P3221 SiO2(10-10) on P-6m2 WC(11-20) by r2SCAN+rVV10 (remark: this method missed its lab check) -> out-of-plane static dielectric constant of the film material (bulk value) 4.51, high-frequency relative permittivity ε∞ of the film's bulk crystal along the interface normal 2.43
ZrO₂(101) (P4₂/nmc) grown on ML MoS₂ by r2SCAN+rVV10 (remark: this method missed its lab check) -> out-of-plane static dielectric constant of the film material (bulk value) 49.9, high-frequency relative permittivity ε∞ of the film's bulk crystal along the interface normal 5.11
La₂O₃(0001) (P3̄m1) grown on Mo₂N(101) (I4₁/amd) by r2SCAN+rVV10 (remark: this method missed its lab check) -> out-of-plane static dielectric constant of the film material (bulk value) 24.9, high-frequency relative permittivity ε∞ of the film's bulk crystal along the interface normal 4.42
ZrO₂(001) (P4₂/nmc) grown on TiAl(110) (P4/mmm) by r2SCAN+rVV10 (remark: this method missed its lab check) -> out-of-plane static dielectric constant of the film material (bulk value) 18.1, high-frequency relative permittivity ε∞ of the film's bulk crystal along the interface normal 4.73
Fd-3m La2Hf2O7(110) on Im-3m Mo(110) by r2SCAN+rVV10 (remark: this method missed its lab check) -> out-of-plane static dielectric constant of the film material (bulk value) 24.9, high-frequency relative permittivity ε∞ of the film's bulk crystal along the interface normal 4.33
ZrO₂(111) (Fm3̄m) (distorted by relaxation) grown on TaN(100) (Fm3̄m) by r2SCAN+rVV10 (remark: this method missed its lab check) -> out-of-plane static dielectric constant of the film material (bulk value) 37.8, high-frequency relative permittivity ε∞ of the film's bulk crystal along the interface normal 5.33
LaOF(100) (P4/nmm) grown on Nb(110) (Im3̄m) by r2SCAN+rVV10 (remark: this method missed its lab check) -> out-of-plane static dielectric constant of the film material (bulk value) 14.9, high-frequency relative permittivity ε∞ of the film's bulk crystal along the interface normal 3.55
Pm-3m BaZrO3(100) on P-6m2 WN(10-10) by r2SCAN+rVV10 (remark: this method missed its lab check) -> out-of-plane static dielectric constant of the film material (bulk value) 50.1, high-frequency relative permittivity ε∞ of the film's bulk crystal along the interface normal 4.51
P4/nmm LaOBr(001) on monolayer MoSe2 by r2SCAN+rVV10 (remark: this method missed its lab check) -> out-of-plane static dielectric constant of the film material (bulk value) 11.1, high-frequency relative permittivity ε∞ of the film's bulk crystal along the interface normal 4.27
ZnGa₂O₄(110) (Fd3̄m) grown on FeCo(110) (Pm3̄m) by r2SCAN+rVV10 (remark: this method missed its lab check) -> out-of-plane static dielectric constant of the film material (bulk value) 10.5, high-frequency relative permittivity ε∞ of the film's bulk crystal along the interface normal 3.87
SrZrO₃(010) (Pnma) grown on Rh(100) (Fm3̄m) by r2SCAN+rVV10 (remark: this method missed its lab check) -> out-of-plane static dielectric constant of the film material (bulk value) 36.0, high-frequency relative permittivity ε∞ of the film's bulk crystal along the interface normal 4.25
BaZrO₃(100) (Pm3̄m) (distorted by relaxation) grown on Pd(100) (Fm3̄m) by r2SCAN+rVV10 (remark: this method missed its lab check) -> out-of-plane static dielectric constant of the film material (bulk value) 50.1, high-frequency relative permittivity ε∞ of the film's bulk crystal along the interface normal 4.51
CaZrO₃(010) (Pnma) grown on MoN(101̄0) (P6₃mc) by r2SCAN+rVV10 (remark: this method missed its lab check) -> out-of-plane static dielectric constant of the film material (bulk value) 49.4, high-frequency relative permittivity ε∞ of the film's bulk crystal along the interface normal 4.23
SrZrO₃(001) (Pnma) (distorted by relaxation) grown on Nb(110) (Im3̄m) by r2SCAN+rVV10 (remark: this method missed its lab check) -> out-of-plane static dielectric constant of the film material (bulk value) 31.2, high-frequency relative permittivity ε∞ of the film's bulk crystal along the interface normal 4.29
ZnGa₂O₄(100) (Fd3̄m) grown on Rh(100) (Fm3̄m) by r2SCAN+rVV10 (remark: this method missed its lab check) -> out-of-plane static dielectric constant of the film material (bulk value) 10.5, high-frequency relative permittivity ε∞ of the film's bulk crystal along the interface normal 3.87
BN(110) (F4̄3m) grown on RuAl(110) (Pm3̄m) by r2SCAN+rVV10 (remark: this method missed its lab check) -> out-of-plane static dielectric constant of the film material (bulk value) 6.94, high-frequency relative permittivity ε∞ of the film's bulk crystal along the interface normal 4.47